complex of one oxygen vacancy and 2 hydrogen atoms near the interface of amorphous SiO₂ with the β-Ga₂O₃(-201) substrate, β-Ga₂O₃, d = 1.0 Å from interface 1 by HISS (remark: one site in one model; a metastable level in HSE06; the passivant doesn't stay bonded at the defect; the defect moves or rebonds away from this site; a nearby site is lower; a lower state of another sort isn't counted; includes a wider rearrangement of the stack; its depth differs with its charge; the same calculation in HSE06 missed its lab check) → (+4/+3) trap energy level above the β-Ga₂O₃ valence band (E_T − E_V) 2.99 eV
Hf diffusion along the symmetric tilt grain boundary of hcp Ru with boundary plane (11-22) and tilt axis [1-100] by DFT (PBEsol) (remark: the same calculation in r2SCAN missed its lab check) → Q ∥ [1-100] (incl. any defect formation) 4.48 eV, Q ∥ [11-2-3] (incl. any defect formation) 3.89 eV, change in diffusion activation energy from bulk to boundary (direction of lowest activation energy) -1.23 eV, segregation-corrected activation energy difference, Q_gb + E_seg − Q_bulk (easiest direction) -1.80 eV
single B adatom on the Al(110) surface by transition-state theory on r2SCAN+rVV10 (remark: this method missed its lab check on barriers; the prefactor is assumed, and may be tenfold off) → jump rate per path along the easiest diffusion direction at 25 °C 11 s⁻¹, jump rate per path along the easiest diffusion direction at 100 °C 2900 s⁻¹, jump rate per path along the easiest diffusion direction at 250 °C 1.6e+06 s⁻¹, jump rate per path along the easiest diffusion direction at 400 °C 5.5e+07 s⁻¹
amorphous Na2Si2O5, reaction Na-O + HF → Na-F + H-O of one molecule with one Na-O bond, at one 2.24 Å bond picked as typical, with the attacked Na bonded to 5 O, and the leaving O to 1 Si and 4 Na at angles of 96°, 99°, 101° and 170° to the bond by rev-vdW-DF2 on r2SCAN+rVV10 geometries (remark: the same calculation in r2SCAN+rVV10 missed its lab check on reaction energies; a learned potential made the glass; other bonds change too; the search is unsure in glasses with a metal; the molecule falls apart with no barrier; the attacked bond doesn't fully break) → energy of reaction from the separated gas molecule and glass, negative when energetically favored -0.65 eV
ZrCpCl3 adsorbed on Al-terminated D023-ZrAl3(110) by optB88-vdW//rev-vdW-DF2 (remark: the same calculation in rev-vdW-DF2 missed its lab check on binding energies) → adsorption Gibbs free energy ΔG_ads(T, p) at T = 200 °C and p = 10 Pa, harmonic approximation -0.20 eV, adsorption Gibbs free energy ΔG_ads(T, p) at T = 300 °C and p = 10 Pa, harmonic approximation 0.09 eV, adsorption Gibbs free energy ΔG_ads(T, p) at T = 400 °C and p = 10 Pa, harmonic approximation 0.38 eV
amorphous multicomponent oxide with In, Ga and Zn cations in a mole ratio of 1:2:1, O atom (bonded to 2 In and 2 Ga; 2.84 Å from the defect) at an O vacancy holding one H (charge +1; as H on metal; the missing O was bonded to 1 In and 2 Ga; nearest metals Ga at 1.9 Å, In at 2.1 Å, Ga at 2.4 Å, Zn at 2.8 Å and In at 3.6 Å) by DFT (r2SCAN) (remark: not checked against measurements; a learned potential made the glass; without the cell's charged background, about 0.2 eV higher per unit of positive charge; with the core hole its sign may differ) → initial-state ΔBE(O 1s) vs. the O mean in the defect-free film 0.48 eV, defect-induced initial-state shift in the O 1s binding energy of the same atom 0.18 eV
amorphous In-Ga-Zn oxide (In:Ga:Zn = 2:3:1), Ga atom (bonded to 4 O; 2.62 Å from the defect) at interstitial H (charge -1; as H on metal; nearest metals In at 2.0 Å, In at 2.0 Å, Ga at 2.6 Å, Zn at 3.2 Å and In at 3.3 Å) by DFT (r2SCAN) (remark: not checked against measurements; a learned potential made the glass; usually not the lowest form at this charge; without the cell's charged background, about 0.2 eV higher per unit of positive charge; with the core hole its sign may differ) → initial-state ΔBE(Ga 1s) vs. the Ga mean in the defect-free film -0.12 eV, defect-induced initial-state shift in the Ga 1s binding energy of the same atom 0.01 eV
CHOH on acac-precovered Ir(111) (3.1 acac/nm²), 1.61 nm² cell, acac: acetylacetonate by RPBE//rev-vdW-DF2 (remark: the same calculation in rev-vdW-DF2 missed its lab check on clean surfaces; the layer rearranges into a lower form than its reference; the layer has a lower arrangement that the search missed; the search may have missed a lower arrangement of the layer; the clean surface's cell may differ in width) → change in adsorption energy relative to the clean surface (positive = weaker binding) 1.44 eV
C dangling bond (backed by three Si) with added NH2 near the interface of Al2O3 on 4H-SiC(0001), 1.1 Å deep in 4H-SiC, interface 2, C-face (000-1) 4H-SiC/Al₂O₃ by hybrid DFT (HSE06) (remark: one site in one model; the passivant also bonds to other atoms; its depth differs with its charge) → integrated spin density in charge state 0 0.00 μB
diamond (C), substitutional rhenium, charge 0, spin 1/2, about D2d symmetry, nucleus: C with 4 C at 1.54 to 1.56 Å, 2.97 Å from the atom with the most spin, mean of 4 alike by r2SCAN on HSE06 geometries (remark: in a test radical the isotropic part was over 25% off the all-electron value) → A_iso(¹³C) 0.52 MHz, dipolar part of the ¹³C hyperfine interaction, (A∥ − A_iso)/2 0.76 MHz
loss of H⁺ and 2 H₂O from [Ce(C₂H₃O₂)₂(H₂O)₆]⁺ in water to give [Ce(C₂H₃O₂)₂(OH)(H₂O)₃], ligand, in any protonation state: acetate by r2SCAN-D4/SMD//B3LYP-D4 with 12 explicit outer waters (remark: the same calculation in ωB97M-V/SMD missed its lab check; the method's mean absolute error on like measurements is 2.6 log units; Ce's f orbital was held fixed, which can move it by several kJ/mol) → ionisation constant pKa at 25 °C 8.2
(110) surface of tantalum carrying 3.3 Cl per nm² on the terrace, etch step *TaCl2 + *Cl → TaCl3(g) (the Ta is an adatom, and takes Cl from the terrace), 1.23 nm² surface cell by r2SCAN+rVV10 (remark: other bonds change too) → Bader charge of the reacting Cl atom at the transition state -0.74 e
the reaction SiF4* → SiF3* + F* on Ru/Si-terminated CsCl-type RuSi(110) precovered with 12.3 F per nm², 0.97 nm² cell by RPBE//rev-vdW-DF2 (remark: the surface itself rearranges; the layer rearranges into a lower form than its reference; an adsorbed state may be short-lived; the layer has a lower arrangement that the search missed; counts from the reactant's rearranged layer; may include a further rebuilding of the surface; the reactant is unbound in this method, so this means little) → activation energy from the adsorbed reactant 2.75 eV
amorphous multicomponent oxide with In, Ga and Zn cations in a mole ratio of 2:1:2, random atom, defect-free by HSE06 ΔSCF on r2SCAN geometries (remark: not checked against measurements; a learned potential made the glass) → site-averaged oxygen 1s core-electron binding energy shift (ΔCEBE) for the 3 sites bonded to 2 indium and 2 gallium atoms, relative to the oxygen mean in the defect-free film 0.25 eV, mean O 1s core-level binding-energy shift over the 5 sites bonded to 2 In, 1 Ga and 1 Zn (relative to the O mean in the defect-free film) 0.11 eV, site-averaged oxygen 1s core-electron binding energy shift (ΔCEBE) for the 8 sites bonded to 2 indium and 2 zinc atoms, relative to the oxygen mean in the defect-free film -0.09 eV, site-averaged oxygen 1s core-electron binding energy shift (ΔCEBE) for the 7 sites bonded to 3 indium and 1 zinc atoms, relative to the oxygen mean in the defect-free film -0.05 eV, mean O 1s core-level binding-energy shift over the 6 sites bonded to 1 In, 1 Ga and 1 Zn (relative to the O mean in the defect-free film) -0.16 eV, mean O 1s core-level binding-energy shift over the 3 sites bonded to 1 In, 1 Ga and 2 Zn (relative to the O mean in the defect-free film) 0.14 eV
otherwise H-terminated InN(000-1), reaction C2H5* + H* → C2H6(g) (recombinative desorption) at two neighbouring top atoms (N-C2H5 and N-H), 0.75 ML H coverage, 1.30 nm² surface cell by rev-vdW-DF2//r2SCAN+rVV10 (remark: not checked against measurements; its electronic state is in doubt) → E_rxn, adsorbed final state, no desorption 3.64 eV, desorption energy of the gas-phase product 0.21 eV
orthorhombic Sb₂S₃, strontium incorporated on the antimony sublattice, Wyckoff 4c, CN = 6 (S), d_avg = 2.84 Å by hybrid DFT (HSE06) (remark: not checked against measurements) → (+/−) thermodynamic transition level above the valence band edge 0.51 eV, (+/−) thermodynamic transition level below the conduction band edge 1.33 eV
conversion of surface-bound cyclo[CCCH₂CHCCHCHCH] to cyclo[CCCHCHCCHCHCH] by O adatoms, with OH* as co-product, on Rh(100) by RPBE//rev-vdW-DF2 (remark: not checked against measurements) → reaction energy with each species adsorbed separately 0.01 eV
the reaction Ni(acac)2(g) + 12 N2O(g) → Ni(s) + 6 CO2(g) + 4 CO(g) + 7 H2(g) + 12 N2(g), acac: acetylacetonate by rev-vdW-DF2 (remark: this method missed its lab check, putting depositions too far uphill) → electronic reaction energy ΔE_r -20.67 eV, reaction free energy ΔG(T = 200 °C, p_i = 1 bar for each gas) -33.57 eV, reaction free energy ΔG(T = 300 °C, p_i = 1 bar for each gas) -35.81 eV, reaction free energy ΔG(T = 400 °C, p_i = 1 bar for each gas) -38.08 eV
bilayer of GaSe-type GaInS2 (S-Ga-In-S from the bottom) on ZrS2 with its upper layer shifted 5/12 of the cell's long diagonal from AbC CaaC stacking, sites lettered bottom to top, anions in capitals, strained to a common lattice, AbC AbbA at 1/3 by r2SCAN+rVV10 (remark: not checked against measurements) → energy relative to AbC AbbA stacking 10.56 meV per unit cell, vertical separation between the closest atomic planes of neighboring layers 3.116 angstrom, dipole potential step (upper vacuum relative to lower vacuum) -382.4 mV
amorphous SiO₂ surface with 4.1 OH groups per nm², band of the Si-O stretch of O bonded to Hf and Si (mixed with the symmetric Hf-O stretch of O bonded to Hf and Si; the higher in wavenumber of 2 such; one mode per cell) at the reacting site after the step O-H* + O-HfBr3* → (O)2HfBr2* + HBr (earlier: HfBr4 binds at O-H and loses Br as HBr), cell area 1.5 nm² by DFT (PBEsol) (remark: one small patch, and a learned potential made the glass; the product may have lower forms) → average length of the bonds undergoing the stretching vibration 1.628 angstrom
Mo (space group Im-3m), substitutional-interstitial Ta-H pair (Ta on the Mo site), 108-site supercell, pair separation 3.62 Å, 1 common host neighbor, H coordinated by 4 Mo by DFT (r2SCAN) → excess relaxation volume of the pair over the two separated defects combined 0.0 Å^3, greatest distance moved by a host atom 0.08 angstrom, net Bader charge of tantalum 0.61 e, nearest Ta–Mo separation 2.74 angstrom, Ta off-site displacement 0.00 angstrom, net Bader charge of hydrogen -0.53 e
N(Si)2 dangling-bond defect near the interfaces of Si₃N₄ with the polar faces of GaN, 4.6 Å into amorphous Si₃N₄ from interface 2 (N face, (000-1), of GaN) by HISS (remark: one site in one model; shallow levels aren't counted; the defect moves or rebonds away from this site) → equilibrium trap charge state with the Fermi level at E_v of GaN 1 e, q (E_F at GaN CBM) -1 e
7-cation-layer free-standing (0001) slab of hexagonal wurtzite AlN (P63mc), 2×2 cell, 3 pairs of OH⁻ (+ face) and H⁺ (− face), 1 Al → Sc per 33 Å² cell, dopants mid-film in the middle layers by PBEsol on r2SCAN+rVV10 geometries (remark: not checked against measurements) → solution energy (taking up rock-salt ScN and giving off wurtzite AlN) 1.429 eV per Sc
(10-10)-oriented β-Si₃N₄ with surface concentrations of 4.5 × 10¹⁴ NH₂/cm² and 4.5 × 10¹⁴ NH/cm², Br atom (no bond to the surface; accepting 3 H bonds from N) of reacted HBr (split into Br (with no bond to the surface) and H (on N)), at a coverage of 0.76/nm² by HSE06 ΔSCF on r2SCAN+rVV10 geometries (remark: its lab check passed, but had no case like this; other products may be lower) → Br 3d5/2 core ionization energy (relative to the vacuum level of the surface with no adsorbate, calibrated using one experimental peak) 71.87 eV
argutite (GeO₂), platinum incorporated on the germanium sublattice, charge 0, atom: Ge with 6 O at 1.86 to 1.92 Å, 2.9 Å from the defect by r2SCAN ΔSCF (remark: such values missed their lab check) → ΔBE(Ge 2p) vs. defect-free bulk -0.16 eV, initial-state contribution to the Ge 2p core-level shift relative to the perfect crystal -0.13 eV, final-state contribution to the Ge 2p core-level shift relative to the perfect crystal -0.03 eV
bond cleavage in adsorbed CH₃CCH₂ yielding CH₂CCH₂* + H* on the Mo/Si termination of tetragonal MoSi₂(110) by optB88-vdW//rev-vdW-DF2 (remark: not checked against measurements) → reaction energy with each species adsorbed separately 0.00 eV
Si3N4 on Si(001), N atom (bonded to 1 H at 1.02 Å and 2 Si at 1.71 to 1.76 Å; 3.2 Å from the defect's centre; 0.2 Å into the amorphous Si3N4 from the interface) at interstitial H (charge +1; 0.9 Å into the amorphous Si3N4 from the interface) in a stack by PBEsol ΔSCF on HSE06 geometries (remark: atoms' shifts narrowly missed their lab check; one small model of the interface; a bond of the stack has broken) → N 1s binding energy shift with respect to the same atom without the defect 2.21 eV, initial-state term of ΔE_B(N 1s) relative to the same atom in the defect-free model 1.64 eV, final-state relaxation contribution to the N 1s BE shift vs. the same atom with no defect 0.57 eV
pristine W(110), band of the twist of CH2 bonded to C and S (mixed with the rock of CH3 bonded to C; one mode per cell) at the reacting site after the step EtSH → SEt* + H* (EtSH dissociates at a bond to H), cell area 1.1 nm² by DFT (PBEsol) (remark: such values missed their lab check in r2SCAN+rVV10; the product may have lower forms) → harmonic vibrational frequency 959 cm^-1
second transition state in the aqueous cleavage of the Nb-N bond of NbO(OH)₂-NHNbO(OH)₂ (a cluster model of the oxidised surface of a nitride of Nb) by HCl, 3 further explicit waters, etchant at 1 mol/L, its parts already together, a path on which the metal first binds the new group; at this point: Nb-N breaks and H transfer by B3LYP-D4/C-PCM → niobium–nitrogen separation along the bond to the leaving group 3.091 angstrom, magnitude of the imaginary wavenumber 47 cm^-1
Ag_6 on hydroxylated m-HfO₂(-111) (2.3 terminal and 2.3 bridging OH groups per nm²), adsorption only, no surface reaction by r2SCAN+rVV10 (remark: this method missed its lab check) → ΔE(upright or heaped − flat-lying) -0.30 eV
vacuum-separated Hf₀.₅Zr₀.₅O₂ (101) slab containing 6 cation planes and constructed from the tetragonal structure (space group P42/nmc), indexed on a 3.6 × 3.6 × 5.2 Å cell, Hf and Zr in alternate planes, with 2 H2O taken up on each face, doped with 2 Gd for Hf and 1 O vacancy per 45 Å² cell, dopants in the outermost cation layer at the face with the higher vacuum level before doping by PBEsol on r2SCAN+rVV10 geometries (remark: the same calculation in r2SCAN+rVV10 missed its lab check) → dopant segregation energy relative to the middle of the slab (negative = favorable) -0.280 eV per Gd
cubic AlAs, nickel incorporated on the aluminum sublattice, ground-state structure at each charge state q by DFT (r2SCAN) (remark: not checked against measurements) → lowest principal value of the defect elastic dipole, q = -2, Fermi energy at the valence-band maximum (expansion positive) -3.8 eV, intermediate principal value of the elastic dipole tensor (positive = expansive) for charge state -2, Fermi level at the VBM -0.5 eV, maximum eigenvalue of the elastic dipole tensor P_ij for q = -2 and E_F = E_VBM (positive = expansive) -0.5 eV